Computed values

With r²SCAN+D3(BJ), we obtain for Sr_{Hf}× in SrHfO₃ (strontium hafnium oxide) [R3̄c] (40-atom cell, from the pure elements) an E_f of 9.61 eV. With AM05, we obtain for Ca₂Au₂Cu [Immm] (remark: doubtful: it relaxed to a cell whose proportions differ from the given one's by over 8%) a lowest zone-center optical phonon frequency (negative if imaginary) of 65.78 cm-1. Calculations on a 2D sheet of BSe (boron monoselenide) with PBEsol+D3 yield an ionization potential of 5.68 eV. With PET-OMat-S (machine-learned potential), we obtain for Ta_{Mo} in Nb₂MoSi₂ [P4/mbm] (1 in 6) a ΔE_sub of -0.50 eV. With HSE12s, we obtain for MgLa₂ (001) [Cmcm] (14.3 Å film) (remark: doubtful: the cells may differ in a second way, such as a distortion that only some of them made, so their differences needn't come from the stated change) a work function φ of 3.08 eV. With rVV10, we obtain for Ag2HfCl6 [P-31m] (remark: doubtful) a hole effective mass (harmonic mean over directions) of 1.750 m₀. Calculations on KPO2F2 [Pnma] with PBE0 yield a calculated largest gap near EF of 7.978 eV and a calculated HOMO-LUMO gap of 7.978 eV. With HSE06, we obtain for a neutral V vacancy in Nb3VRu4 [P4/mmm] (32-atom cell) a DOS near EF (about ±0.4 eV) of 0.639 states/eV per atom.